DFT results

Crystal; Space group; Case; Functional; Remark; Result
PtAl2 (platinum dialuminide); Fm-3m, cubic; fluorite type, negative pressure of −2 GPa, shear on (001) toward [110], other stresses free to relax, stress and strain taken from the dilated cell; r²SCAN; past the first instability in r2SCAN; "shear stress (true) at 14% applied shear strain 6.46 GPa; shear stress (true) at 17.5% applied shear strain 7.56 GPa; shear stress (true) at 21% applied shear strain 8.43 GPa; shear stress (true) at 24.5% applied shear strain 9.54 GPa; shear stress (true) at 28% applied shear strain 10.5 GPa; shear stress (true) at 31.5% applied shear strain 11.6 GPa"
otherwise H-covered Ge(001)-2×1; -; reaction I* + H* → HI(g) (recombinative desorption) at the two atoms of one dimer (Ge-I and Sn-H), 2.56 nm² cell; transition-state theory on RPBE//r2SCAN+rVV10; "r2SCAN+rVV10 missed its lab check on barriers; the products lie above the transition state"; "log₁₀ of the first-order rate constant for barrier crossing at 300 °C, in s⁻¹ 2.4; log₁₀ of the first-order rate constant for barrier crossing at 400 °C, in s⁻¹ 4.0; log₁₀ of the first-order rate constant for barrier crossing at 500 °C, in s⁻¹ 5.3"
reaction Ni(CH2CHCH2)(Cp)* → Ni(CH2CCH2)(Cp)* + H* on Si-terminated NiSi2(111) precovered with 5.2 CH2CHCH2 per nm²; -; lateral cell area: 1.15 nm²; harmonic transition-state theory on optB88-vdW//rev-vdW-DF2; "the same calculation in rev-vdW-DF2 missed its lab check on clean surfaces' barriers; the layer has a lower arrangement that the search missed; the surface itself rearranges; counts from the reactant's rearranged layer; the top may be too high, as its layer is in a higher form than the reactant's; the search may have missed a lower arrangement of the layer; may be too fast, as any rise to the separated fragments isn't counted"; log₁₀ of the reaction probability per gas-surface collision at 300 °C, without blocking by the layer -20.5
reaction Si(OH)3-SiF3 + HF (Si-Si cleavage, aqueous, Si cluster model); -; 3 additional explicit water molecules, 1 M etchant, associative mechanism; ωB97M-V/C-PCM//B3LYP-D4; this method missed its lab check; "Gibbs free energy of the reactant complex relative to the separated reactants at 25 °C 18.8 kJ/mol; ΔG_TS1 vs. isolated reactants (Si–F bond making plus 2 H transfers, T = 25 °C) 44.0 kJ/mol; ΔG of the first intermediate (adduct) vs. separated reactants at 25 °C 21.0 kJ/mol; Gibbs free energy of TS2 (Si–Si bond cleavage) relative to the separated reactants at 25 °C 47.0 kJ/mol; Gibbs free energy of the second intermediate (bond cleaved, new group on the central atom) relative to the separated reactants at 25 °C 13.2 kJ/mol; ΔG of the product complex vs. separated reactants (25 °C) -127.2 kJ/mol"
WSi2 (tungsten disilicide); I4/mmm, tetragonal; migration of the S interstitial, transport along [001], the axis of lowest mobility; RPBE + harmonic transition-state theory on rescaled r2SCAN geometries and vibrations; "not checked against measurements; most of the impurity would be trapped at vacancies, so a measured diffusivity would be lower"; "log10 of the diffusion coefficient in m²/s at 100 °C -31.4; log10 of the diffusion coefficient in m²/s at 400 °C -19.7; log10 of the diffusion coefficient in m²/s at 800 °C -14.2; activation energy for diffusion from the Arrhenius slope at 400 °C 1.95 eV; log10 of the diffusion pre-exponential factor D0 (m²/s) at 400 °C -5.1"
α-cristobalite SiO2(101) with 4.9 single silanols per nm²; -; band of the bend of OH bonded to Zr (2 modes per cell) at the reacting site before the step Zr-O-H* + Hf(NMe2)4 → Zr-O-Hf(NMe2)3* + HNMe2 (earlier: ZrCl4 binds at O-H and loses Cl as HCl, then H2O replaces the grafted group's Cl with OH, releasing HCl (three times)), 1.6 nm² cell; r2SCAN+rVV10; less sure, as it couples to atoms that were held; contribution of the assigned motion to the band 54 %
the transition state in the aqueous cleavage of the Si-O bond of Si(CH3)2(OH)-OH (a cluster model of a low-k organosilicate) by water (helped by H3PO4); -; "3 further explicit waters, etchant at 1 mol/L, direct path with no adduct; at this point: Si-O forms, Si-O breaks and H transfer"; B3LYP-D4/C-PCM; -; "distance between the central Si and the leaving O 1.877 Å; imaginary frequency magnitude 131 cm-1; length of the forming Si–O bond 2.373 Å; angle between the incoming and leaving groups at the reaction center 173 degrees"
HfSiO4 (hafnium silicate); I4_1/amd, tetragonal; N–Y defect pair (N(O)–Y(Hf)), charge 0, spin 1, about Cs symmetry, nucleus: O with 1 Si at 1.60 Å and 2 Hf at 2.12 to 2.27 Å, 2.7 Å from the atom with the most spin, mean of 2 alike; HSE06; the sign means little, as η is near 1; "¹⁷O CQ -2.52 MHz; EFG asymmetry parameter η 0.98"
Si self-diffusion along the Σ11 (113)[1-10] symmetric tilt grain boundary in diamond-cubic Si; -; charge 0; HSE06; not checked against measurements; Si self-interstitial atom formation energy 2.58 eV
In-Zn-O in the amorphous phase (In:Zn at. ratio 2:1); -; O atom (bonded to 2 In and 2 Zn at 1.95 to 2.26 Å), defect-free, melt-quenched sample 3; r²SCAN; "such values missed their lab check; a learned potential made the glass; the sign means little, as η is near 1"; "C_Q (e²qQ/h) of ¹⁷O 2.80 MHz; EFG asymmetry parameter η 0.92"
MgO (magnesium oxide); -; B–vacancy defect pair (B(Mg)–V(Mg)), charge 0, spin 1/2, about Cs symmetry, nucleus: Mg with 6 O at 2.03 to 2.14 Å, 2.14 Å from the atom with the most spin, mean of 2 alike, the lower in isotropic coupling's size of 2 such; HSE06; HSE06, which gave the structure, may spread the hole too far; "²⁵Mg quadrupolar coupling constant CQ -5.08 MHz; EFG asymmetry parameter η 0.47; integrated spin magnetization in the atom's Voronoi volume -0.004 electrons; l = 0 projected spin population in the atom's PAW sphere -0.001 electrons; PAW-sphere p spin population of the atom -0.001 electrons; atomic d spin population ρd (PAW sphere) -0.001 electrons"
t-phase Hf0.5Zr0.5O2 (P42/nmc) with 3.12% Sr (cation-site basis) and 1.56% compensating O vacancies (O-site basis); -; epitaxial constraint: polar phase (001), biaxial strain -2%, orientation of lowest energy for this phase, 1 SQS, Zr16Hf15SrO63; LDA; not checked against measurements; calculated Eg (counting any defect levels) 3.98 eV
subsurface interstitial F under the W(100) surface; -; 1.2 F atoms/nm², most stable site up to 2.15 Å deep; r2SCAN+rVV10 on rescaled rev-vdW-DF2 geometries; the same calculation in rev-vdW-DF2 missed its lab check on pure metals; "absorption energy of fluorine with respect to gaseous HF minus half a molecule of H2 (negative values are exothermic) 4.85 eV; ΔE relative to on-surface F 6.75 eV"
sphalerite (zinc sulphide); -; Ga replacing Zn (Ga(Zn)), μi = μi(pure element) for every species; HSE06; not checked against measurements; "defect formation energy E^f for a mid-gap Fermi level 0.44 eV; preferred defect charge q with the electron chemical potential at mid-gap 1 e; defect formation energy at the valence band maximum (q = +1) -1.25 eV"
the gas-phase silylation Cu(hfac)(cod) + SiH4 → Cu(SiH3)(cod) + Hhfac; -; Hhfac: hexafluoroacetylacetone (enol), cod: 1,5-cyclooctadiene, hfac: hexafluoroacetylacetonate; PW6B95-D3(BJ)//ωB97X-D3(BJ); "not checked against measurements; the saddle lies below the separated products"; Δ‡H at 298 K (singlet PES, referenced to separated reactants) 120.0 kJ/mol
the reaction MoO2(acac)2* + O* → MoO2(CH3C(O)CHC(CH2)O)(acac)* + OH* on Mo(321) precovered with 7.8 O per nm²; -; 1.67 nm² cell, acac: acetylacetonate; RPBE//rev-vdW-DF2; "the layer rearranges into a higher form than its reference, and a lower one may exist; no saddle, and the path may rise further"; maximum energy along the proposed reaction path, relative to the separately adsorbed reactants 2.02 eV